1. Ba2RhCu [R3m]: r²SCAN+rVV10 states at the Fermi level per eV per atom of its element (Ba 5d) 0.26, states at the Fermi level per eV per atom of its element (Rh 4d) 0.30, states at the Fermi level per eV per atom of its element (Cu 3d) 0.13
2. NpCl3 [P6_3/m]: r²SCAN+U electrons per atom (filled shells, Np 6d) 1.6, electrons per atom (filled shells, Np 5f) 4.2, band centre from the valence band top (filled shells, Np 5f) -0.32 eV, electrons per atom (filled shells, Cl 3p) 5.3, band centre from the valence band top (filled shells, Cl 3p) -3.13 eV
3. CeMgNi4 [F-43m]: r²SCAN interband ε2 (0.5 eV) 94, interband ε2 (0.75 eV) 55, interband ε2 (1 eV) 49, interband ε2 (1.25 eV) 43, interband ε2 (1.5 eV) 42, interband ε2 (2 eV) 26
4. CuMn2Br5 [Cm]: r²SCAN+U+rVV10 formation energy -0.89 eV per atom
5. K2TlTiBr6 [P-1]: HSE06 calculated least direct gap 2.60 eV, calculated band gap with spin-orbit coupling 2.49 eV
6. K2PuO2Cl4 [C2/m]: r²SCAN+rVV10 magnetisation 0.11 T
7. Mg2Pt3Ga [R-3m]: r²SCAN quadrupole coupling size (Ga) 46.1 MHz, highest NQR line (Ga) 23.1 MHz
8. Ac5Pu2S12 [C2/m]: r²SCAN+rVV10 net magnetic moment 0.05 μB per atom
9. HfTa2Fe3 [P4/mmm]: r²SCAN reflectance (450 nm) 52 %, reflectance (550 nm) 53 %, reflectance (633 nm) 53 %, reflectance (650 nm) 53 %
10. ErZnAl [P63/mmc]: r²SCAN plasma frequency 4.68 eV, rms Fermi velocity 5.13 ×10⁵ m/s, resistivity times mean free path 13.1 ×10⁻¹⁶ Ω m², lowest plasma frequency 4.17 eV, highest plasma frequency 4.91 eV, resistivity times mean free path along best axis 12.8 ×10⁻¹⁶ Ω m²
11. FeCoAs [F-43m]: r²SCAN magnetisation 1.13 T, spin polarisation at Fermi level 100 %
12. body-centered tetragonal In: r²SCAN nearest neighbours (In–In) 3.29 Å
13. Ti5Co4Ga [P4/mmm]: r²SCAN absorption of a small sphere in water (400 to 700 nm) 8.6 μm²/μm³, absorption of a small sphere in water (700 to 1350 nm) 5.3 μm²/μm³
14. Ba3ScBi3 [Cmce]: r²SCAN shifted to the HSE06 gap with spin–orbit coupling calculated onset above band gap 0.17 eV, onset of direct absorption at 10 per μm 1.59 eV, direct absorption at 589 nm 23 per μm, efficiency of an ideal solar cell 0.5 μm thick by direct absorption 26.7 %
15. Zr2AuAl [Pmmm]: r²SCAN electrons per atom (filled shells, Zr 4d) 3.2, band centre from the Fermi level (filled shells, Zr 4d) -1.87 eV, electrons per atom (filled shells, Au 5d) 9.5, band centre from the Fermi level (filled shells, Au 5d) -5.16 eV, electrons per atom (filled shells, Al 3p) 2.4, band centre from the Fermi level (filled shells, Al 3p) -2.62 eV
16. LaNiIn5 [P4/mmm]: r²SCAN resistivity times mean free path along worst axis 17.6 ×10⁻¹⁶ Ω m²